At the harmonic transition-state theory on RPBE//rev-vdW-DF2 level, the reaction cyclo[CH(SiI2)CHCHCHCH]* → cyclo[CH(SiI)CHCHCHCH]* + I* on Si-terminated hexagonal MoSi2(10-11) (remark: the surface itself rearranges; no saddle, as the path falls straight to the products) shows a log10 k_fwd (s⁻¹) at 200 °C of 6.7, a log10 k_fwd (s⁻¹) at 300 °C of 7.5, a log10 k_fwd (s⁻¹) at 400 °C of 8.1 and a lg(k_rev/s⁻¹) at 300 °C, site-normalised, unit coverages of -2.8.
At the HSE06 ΔSCF on r2SCAN+rVV10 geometries level, a C atom (in a molecule with no bond to the surface; bonded to 2 H and 2 C) of intact adsorbed EtCOOH on α-cristobalite SiO2(101) surface with 4.9 single silanol groups per nm² (surface coverage 0.61 nm⁻²) (remark: not checked against measurements) shows a core-level C 1s binding-energy shift (relative to C bonded to 2 H and 2 C in gaseous EtCOOH) of -0.30 eV.
At the harmonic transition-state theory on r2SCAN+rVV10//rev-vdW-DF2 level, the reaction Al(C2H5)3* + Ti(N(CH3)2)2Cl2* → Al(C2H5)3Cl* + Ti(N(CH3)2)2Cl* on Al-terminated γ-TiAl(110) (remark: the same calculation in rev-vdW-DF2 missed its lab check on barriers; close to its periodic image, so may depend on the cell's size; the slab's lower magnetic state isn't used; further bonds break past the saddle) shows a log10 of the forward reaction rate per site in s⁻¹ at unit coverages and 200 °C of 1.4, a log10 of the forward reaction rate per site in s⁻¹ at unit coverages and 300 °C of 3.4, a log10 of the forward reaction rate per site in s⁻¹ at unit coverages and 400 °C of 4.8 and a lg(k_rev/s⁻¹) at 300 °C, site-normalised, unit coverages of 4.2.
At the harmonic transition-state theory on rev-vdW-DF2 level, *N2H4 + *Cl → *NH2NH + *HCl on Rh(211) (remark: this method missed its lab check on barriers; freeing the products takes more than this barrier; a reactant or product has no intact minimum) shows a log10 of the forward reaction rate per site in s⁻¹ at unit coverages and 200 °C of -2.5, a log10 of the forward reaction rate per site in s⁻¹ at unit coverages and 300 °C of 0.5 and a log10 of the forward reaction rate per site in s⁻¹ at unit coverages and 400 °C of 2.5.
According to r2SCAN ΔSCF on r2SCAN+rVV10 geometries, a Cl atom (bonded to 3 Cu of the surface; one of 2 alike) of reacted CCl4 (split into CCl2 (on Cu) and 2 × Cl (on Cu)) on bare Cu(111) (coverage 1.14 per nm²) (remark: not checked against measurements; other products may be lower) has a Cl 2p3/2 binding energy shift relative to Cl bonded to C in gas-phase CCl4 (work function of the adsorbate-free surface added) of -3.70 eV, a Cl 2p3/2 initial-state shift vs. C-bound Cl in CCl4(g), adsorbate-free surface work function added of -0.59 eV and a final-state contribution to the Cl 2p3/2 core-level shift relative to Cl bonded to C in gas-phase CCl4, with the work function of the adsorbate-free surface added of -3.11 eV.
At the B2GP-PLYP-D3(BJ)//ωB97X-D3(BJ) level, the polar dissociation of an isolated CHFClI molecule to CHClI⁺ and F⁻ by electron impact (remark: not checked against measurements) shows a thermochemical onset at 0 K of 9.03 eV.
According to HSE06 on r2SCAN geometries, an O atom (bonded to 4 In; 2.93 Å from the defect) at an O vacancy holding one H (charge +1; as H on metal; the missing O was bonded to 3 In and 1 Zn; nearest metals Zn at 2.0 Å, In at 2.2 Å, In at 2.5 Å, In at 2.5 Å and In at 3.6 Å) in amorphous In-Ga-Zn oxide (In:Ga:Zn = 3:1:2) (remark: such values missed their lab check; a learned potential made the glass) has a NQCC C_Q for ¹⁷O of 1.54 MHz.
According to RPBE//rev-vdW-DF2, the reaction Ni(acac)2* + H* → Ni(acac)* + Hacac* on Ni/Si-terminated NiSi(111) (Hacac: acetylacetone (enol), acac: acetylacetonate) (remark: an adsorbed state has a lower form, perhaps behind a barrier; only an estimate, as no saddle converged) has an Ea relative to separately adsorbed reactants of 0.70 eV.
At the r2SCAN ΔSCF level, an O atom (neighbours Ga at 1.84 Å (which has 4 O), Zn at 1.99 Å (4 O), In at 2.16 Å (5 O); 2.35 Å from the defect) at an O vacancy holding one H (charge +1; as H on metal; the missing O was bonded to 1 In, 1 Ga and 2 Zn; nearest metals Zn at 2.1 Å, Ga at 2.1 Å, In at 2.1 Å, Zn at 2.3 Å and Zn at 3.3 Å) in amorphous InGaZnO4 (remark: not checked against measurements; a learned potential made the glass; without the cell's charged background, about 0.2 eV higher per unit of positive charge) shows a ΔEB(O 1s) with respect to the pristine-film O average of 0.09 eV.
According to DFT (LDA), the tetragonal polymorph of ZrO2 (P42/nmc) with 6.25% of its cation sites taken by Al and 3.12% by W (zero stress, one Zr29Al2WO64 special quasirandom structure (SQS)) (remark: the same calculation in r2SCAN+rVV10 missed its lab check; the tetragonal cell is distorted, and is tetragonal only on average) has a mean static dielectric constant at fixed strain of 39.1, a minimum principal value of the static relative permittivity tensor at fixed strain of 20.1, an ε2^S (static, ε1^S ≤ ε2^S ≤ ε3^S, principal values) of 44.6 and an ε_max^S (static, largest principal value) of 52.6.
According to HSE06 on r2SCAN geometries, a Zn atom (neighbours O at 1.94, 1.97 and 2.07 Å; H at 1.67 Å; nearest metal Zn at 2.65 Å; 1.67 Å from the defect) at interstitial H (charge 0; as H on metal; nearest metals Zn at 1.7 Å, Zn at 1.7 Å, In at 3.0 Å, Ga at 3.3 Å and Zn at 3.7 Å) in amorphous phase of In-Ga-Zn-O with 5:1:6 cation stoichiometry (remark: a learned potential made the glass; the structure isn't a minimum in HSE06; the isotropic part lacks core polarization; this form is never the stable one in HSE06) has a ⁶⁷Zn Fermi contact coupling constant of 1.5 MHz, a ⁶⁷Zn HFC tensor principal value of least magnitude of -1.8 MHz, an intermediate-magnitude principal component of the zinc-67 hyperfine interaction of -13.6 MHz and a ⁶⁷Zn hyperfine coupling Azz (largest-magnitude principal value) of 20.0 MHz.
According to optB88-vdW//rev-vdW-DF2, the reaction MoBr2* → MoBr* + Br* on Mo(321) (remark: the same calculation in rev-vdW-DF2 missed its lab check) has an ETS − EIS, with the adsorbed reactant as initial state of 0.09 eV.
According to r2SCAN on r2SCAN+rVV10 geometries, a (111)-cut slab of cubic ZrO2 (P-43m) with 5 cationic layers and vacuum on both sides (in-plane lattice relaxed, with areas as cut, bare, held to its symmetry) (remark: not checked against measurements) has an E_rel of the parent crystal (reference: bulk monoclinic P21/c) of 112.2 meV per cation.
At the PBE0-D3(BJ) on r2SCAN+rVV10 geometries level, the reaction Si-CH3 + NH3 → Si-NH2 + CH4 of one molecule with one Si-CH3 bond in a-SiC:H with 42 at.% H (modeled as Si40C44H60) (at one 1.87 Å bond picked for a low transition state, with the attacked Si bonded to 1 H and 3 C, and the leaving C to 3 H and 1 Si at angles of 107°, 112° and 114° to the bond) (remark: the glass is a bond-switching model) shows a calculated Eg (Γ point, unreacted cell without the molecule) of 4.32 eV, a calculated Eg(Γ) of the cell in the reactant complex of 4.31 eV, a calculated HOMO–LUMO gap of the transition-state cell at Γ of 4.30 eV and a calculated zone-center band gap of the reacted supercell of 4.32 eV.
According to transition-state theory on HSE06-D3(BJ)//r2SCAN+rVV10, the reaction Mo(CO)6 → Mo(CO)5* + CO at a full inhibitor layer of 2,2,6,6-tetramethyl-3,5-heptanedione (enol) (bound by Hthd + OH* → C11H19O2* + H2O; 1.8 per nm²), less one molecule per cell, on amorphous Al2O3 with 7.2×10¹⁴ OH/cm² (1.11 nm² surface unit cell, gas-phase pressure of 10 Pa) (remark: not checked against measurements; one patch of a glass that a learned potential made; the slab has a lower form; with estimated vibrations) has an Arrhenius activation energy at 250 °C, relative to the adsorbed state of 1.21 eV, a log10 k_fwd (k_fwd in s⁻¹, adsorbed reactant) at 250 °C of 0.1, a log10 of the backward rate constant (s⁻¹) at 250 °C of 5.6 and a base-10 logarithm of the reactive sticking coefficient, 250 °C of -9.9.
According to HSE06 (partly with r2SCAN force constants) + T-matrix and Boltzmann transport, W on Hf's site in monoclinic HfO2 (P21/c) (charge +2, no free-carrier scattering, 1e20 defects/cm³, averaged over directions) (remark: the same calculation in r2SCAN missed its lab check on dopants that give free carriers; the change in the bonds probably reaches beyond the atoms calculated; the host's anharmonic force constants fit less well than usual) has a κL (300 K, defect mass perturbation only) of 13.1 W m-1 K-1.
According to LAK on r2SCAN geometries, an In atom (bonded to 5 O and 1 H; to 5 O without the defect; 1.98 Å from the defect) at an O vacancy holding two H (charge 0; as two H on metals; the missing O was bonded to 3 In and 1 Zn; nearest metals Zn at 1.9 Å, In at 2.1 Å, In at 2.2 Å, In at 2.7 Å and Zn at 3.2 Å) in non-crystalline In-Zn oxide of metal composition In:Zn = 1:1 (remark: such values missed their lab check, which had only other elements; a learned potential made the glass) has a C_Q (e²qQ/h) of ¹¹⁵In of 234 MHz.
According to r2SCAN+rVV10//rev-vdW-DF2, the Ru(CH3C(O)CHC(CH2)O) adspecies on (10-15)-oriented Ru (remark: the same calculation in rev-vdW-DF2 missed its lab check) has a ΔE_form (ref. Ru(s), CH4(g), H2O(g), H2(g)) of 3.71 eV.
According to DFT (r2SCAN), an In atom (bonded to 5 O; to 6 O without the defect; 2.38 Å from the defect) at an O vacancy holding one H (charge -1; as H on metal; the missing O was bonded to 2 In and 1 Ga; nearest metals Ga at 1.7 Å, In at 2.3 Å, In at 2.4 Å, Ga at 3.1 Å and In at 3.2 Å) in non-crystalline In-Ga oxide of metal composition In:Ga = 1:1 (remark: such values missed their lab check, which had only other elements; a learned potential made the glass; metals trap two of the electrons, and in HSE06 such forms are almost never as stable as charge +1; the sign means little, as η is near 1) has a C_Q (e²qQ/h) of ¹¹⁵In of -262 MHz and an electric field gradient asymmetry parameter of 0.90.
At the a collision-limit estimate on r2SCAN-D4//PBE0-D3(BJ) level, the gas-phase reaction InBr3(PMe3) → InBr3 + PMe3 (remark: not checked against measurements) shows a log10 k∞ (s⁻¹), upper bound, 200 °C of 2.7, a log10 k∞ (s⁻¹), upper bound, 300 °C of 5.4 and a log10 k∞ (s⁻¹), upper bound, 400 °C of 7.3.
According to DD-PBE0 on HSE06 geometries, Sn at the Si position in beta-Si3N4 (charge -1, spin 1/2, about Cs symmetry, nucleus: Si with 4 N at 1.68 to 1.76 Å, 3.07 Å from the atom with the most spin, mean of 2 alike) (remark: this charge is never the stable one) has a net spin within the atom's Voronoi cell of 0.003 electrons.
According to DFT-PBEsol, the W interstitial in C (Fd-3m, #227) (uncharged) (remark: from a small supercell, whose images affect the defect strongly) has a W self-force constant along the softest principal axis of 63.3 eV/Å², an intermediate principal on-site spring constant k_mid of tungsten of 72.3 eV/Å² and an on-site force constant of W along the stiffest direction of 82.2 eV/Å².
At the DD-PBE0 on HSE06 geometries level, interstitial Ru in diamond cubic Si (Fd-3m) (charge -1, spin 1/2, about D2d symmetry, nucleus: Si with 4 Si at 2.36 Å, 6.09 Å from the atom with the most spin, mean of 8 alike) shows a net spin within the atom's Voronoi cell of 0.001 electrons.
At the HSE06 (relaxed in HSE06) level, H at an interstitial site in amorphous In-Ga-Zn oxide (In:Ga:Zn = 1:1:2 at. ratio) (structure 8, 162 atoms per cell) (remark: a learned potential made the glass; not checked against measurements; the RPA puts such levels lower in energy) shows a thermodynamic transition level (+1/-1) below EC (most favorable site per charge state, only hydride configurations at q = -1) of -0.72 eV and an energy of the conduction band minimum relative to the (+1/-1) transition level, between each charge state's most favourable site of -0.29 eV.
At the r2SCAN-D4//ωB97X-D3(BJ) level, the gas-phase formation of Al(HCOO)Cl2 and HCl from AlCl3 and HCOOH by protonolysis (remark: the same calculation in ωB97M-V missed its lab check on activation energies) shows an activation enthalpy ΔH‡ at 298 K for the singlet pathway from isolated reactants of -31.4 kJ/mol.
At the CCSD(T)//ωB97X-D3(BJ) level, the CrOCl⁺ + Cl + 2e⁻ channel in electron ionization of gaseous CrOCl2 (remark: not checked against measurements; some of this molecule's thresholds have a large triples correction; a ground state's spin is unsure; spin-contaminated) shows a thermochemical onset at 0 K of 12.90 eV.
According to harmonic transition-state theory on RPBE//rev-vdW-DF2, the reaction Co(iPr-dad)* → Co* + iPr-dad* on Co/Si-terminated CoSi(100) (iPr-dad: 1,4-diisopropyl-1,4-diazabutadiene) (remark: the barrier may be too low, as DFT didn't follow the whole path; a much lower path may exist) has a log10 k_fwd (s⁻¹) at 200 °C of -5.2, a log10 k_fwd (s⁻¹) at 300 °C of -2.0, a log10 k_fwd (s⁻¹) at 400 °C of 0.3 and a lg(k_rev/s⁻¹) at 300 °C, site-normalised, unit coverages of 4.2.
According to ωB97M-V/C-PCM//B3LYP-D4 with no outer waters, the aqueous equilibrium [AsO2(OH)2]⁻ + C2H2O4 ⇌ [As(C2O4)(OH)4]⁻ (ligand, in any protonation state: oxalate) (remark: not checked against measurements, and ωB97M-V/SMD's mean absolute error on binding constants is 8.1 log units) has a log_10 K (25 °C) of 9.4.
At the DFT-PBEsol level, [1-100] symmetric tilt grain boundary with (22-43) boundary plane in hcp Re (remark: not checked against measurements; may depend on the cell's size) shows an ideal work of separation of 6.21 J m⁻².
According to B3LYP-D4/C-PCM, the second transition state in the aqueous cleavage of the Si-Si bond of Si(OSiH3)(SiH3)2-SiH3 (a cluster model of silicon under its native oxide) by water (3 further explicit waters, in pure water, associative path; at this point: Si-Si breaks) has a distance between the central Si and the leaving Si of 3.552 Å and an absolute value of the imaginary frequency of 54 cm^-1.
At the optB88-vdW on rev-vdW-DF2 geometries level, an ordered monolayer of the phosphonic acid C12H27O3P (R-PO(OH)2 → RPO3H* + ½ H2, R = dodecyl) on clean Ir(111) (remark: this kind of calculation missed its lab check) shows a surface coverage that minimizes the energy per molecule (out of 3.93, 4.49 and 5.24) of 3.93 molecules/nm².
At the B3LYP-D4/C-PCM with 12 explicit outer waters level, [Pd(OH)3(H2O)3]+ in aqueous media (octahedral, S = 0) shows a d_avg(Pd–OH) of 1.955 Å, a mean Pd–O(H2O) bond length of 2.069 Å, an average number of H-bonds donated to outer-shell waters of 7.7 and an average number of solute–outer water hydrogen bonds with the solute as acceptor of 5.